Computed values

When Mg3HgTe4 [P-43m, cubic] is calculated with r²SCAN+rVV10, the formation energy of a 5 nm nanoparticle is -0.688 eV atom⁻¹.
We ran r²SCAN+U on CsCu3Co4Mn2O12 [C2/m, monoclinic] and found that its formation energy of a 5 nm nanoparticle is -1.296 eV atom⁻¹.